Calculated properties

Y$_{4}$SeS$_{2}$ in R-3m, (10-11) surface plane, 16.6 Å thick / DFT-r2SCAN / work function 3.44 eV
Ag$_{4}$AuBa$_{5}$ in P4/mmm, (110) surface plane, 5.6 Å thick / DFT-PBEsol / work function 2.21 eV
Ba$_{2}$As in Fm-3m, (110) surface plane, 16.4 Å thick / DFT-HSE06 / work function 2.38 eV
Y$_{2}$C, (11-20)-oriented film, thickness ≈ 7 Å, Lu substituted for the outermost Y / DFT-HSE06 (remark: doubtful: this k-mesh is coarse for a metal) / work function 2.91 eV
Co$_{3}$FeGe in Cmcm, (001) surface plane, 5.9 Å thick / DFT-HSE06 / work function 4.58 eV
ZnMgSr$_{2}$ in P4/mmm, (110) surface plane, 11.0 Å thick / DFT-HSE06 / work function 2.60 eV
CoTi in Pnma, (100) surface plane, 10.4 Å thick / DFT-PBEsol / work function 3.43 eV
GaCuY$_{2}$ in P4/mmm, (110) surface plane, 4.9 Å thick / DFT-HSE06 / work function 3.26 eV
RuCaO$_{3}$, (001)-oriented film, thickness ≈ 8 Å, Se substituted for the outermost O / DFT (LDA) (remark: doubtful) / work function 4.66 eV
NbPt2, (110) film, about 10 Å thick, with Hf for the outermost Nb / DFT-HSE06 / work function 4.37 eV
NiCuS4 in C2/c, sheet, 2 layers / DFT (LDA) / work function 5.21 eV
ScRuNiZn in F-43m, (110) surface, 8.6 Å film / DFT-PBEsol / work function 4.00 eV
Pd$_{4}$BaGe$_{4}$ in I4/m, (001) surface plane, 7.2 Å thick / DFT-HSE06 / work function 4.09 eV
Sn$_{4}$CuAuCo$_{2}$ in P-3m1, (10-10) surface plane, 10.5 Å thick / DFT-HSE06 / work function 4.36 eV
ZnNi$_{4}$Sc$_{5}$ in P4/mmm, (110) surface plane, 4.5 Å thick / DFT-r2SCAN / work function 3.35 eV
Rb2PdPtO4 in Amm2, (010) surface, 4.9 Å film / DFT-r2SCAN / work function 3.02 eV
Rh3Ni in Pm-3m, (111) surface, 4.3 Å film / DFT-r2SCAN (remark: doubtful) / work function 5.13 eV
Pd$_{2}$Ti$_{3}$ in P4/mmm, (101) surface plane, 11.2 Å thick / DFT-r2SCAN (remark: doubtful) / work function 4.06 eV
Pd$_{2}$MgAs in Pnma, (001) surface plane, 8.4 Å thick / DFT-r2SCAN / work function 4.56 eV
Bi$_{4}$Ni in P4/nbm, (101) surface plane, 9.0 Å thick / DFT-r2SCAN / work function 4.04 eV
CoNbP in Pnma, (100) surface plane, 9.1 Å thick / r2SCAN+rVV10 / work function 4.80 eV
RhLaSi$_{2}$ in Cmcm, (001) surface plane, 6.3 Å thick / DFT-r2SCAN / work function 3.81 eV
Pt$_{2}$TaSi$_{3}$, (010)-oriented film, slab thickness of about 9 Å, surface indexed in the ordered cell / DFT (LDA) / work function 4.07 eV
GaMgSrGe$_{2}$ in I-4m2, (100) surface plane, 6.5 Å thick / HSE12s / work function 3.78 eV
MgZrPd2, (110) film, about 9 Å thick, with Ga for the outermost Mg / DFT (LDA) / work function 4.01 eV
Ir$_{2}$LaGeP in P4/nmm, (100) surface plane, 6.2 Å thick / HISS+SOC / work function 4.08 eV
AlPt$_{2}$CaSi in P4/nmm, (100) surface plane, 16.5 Å thick / N12 / work function 3.56 eV
WNbS$_{2}$Te$_{2}$, point defect Se$_\text{S}$ (next to 2 Nb and 1 W) in a sheet, substituted fraction x = 1/12 / BEEF-vdW (remark: doubtful: the cells may differ in a second way, such as a distortion that only some of them made, so their differences needn't come from the stated change) / work function 5.16 eV
Y3Ni2Si2 in Immm, (010) surface, 6.1 Å film / DFT-r2SCAN / work function 3.69 eV
Ni$_{2}$Co$_{6}$Fe, (001)-oriented film, thickness t ≈ 10 Å (ordered-cell indices), Pt substitution at the outermost Co sites / DFT-PBEsol / work function 5.32 eV
In$_{2}$ZnMg$_{3}$ in P4/mmm, (110) surface plane, 4.4 Å thick / WC / work function 3.42 eV
Zr$_{6}$NO$_{2}$ in Pnnm, (001) surface plane, 19.4 Å thick / DFT-HSE06 / work function 2.82 eV